Pt diffusion along the Σ5 (210)[001] symmetric tilt grain boundary in fcc Rh by r²SCAN (remark: this method missed its lab check) => energy barrier for migration along [001] of the pair formed by Pt on a Rh site and a Rh vacancy 1.24 eV, energy barrier for migration along [12̄0] of the pair formed by Pt on a Rh site and a Rh vacancy 1.44 eV, activation energy for migration of the Pt interstitial or interstitialcy along [001] 1.21 eV, activation energy for migration of the Pt interstitial or interstitialcy along [12̄0] 1.55 eV